Computed values

at 0 K, r2SCAN gives berlinite (AlPO4) (P3121) a largest linear electro-optic coefficient at constant strain of 0.29 pm/V, a largest product of refractive index cubed and clamped Pockels coefficient of 1.0 pm/V and a maximum clamped EO figure of merit n³r/εr (εr in the field direction) of 0.23 pm/V.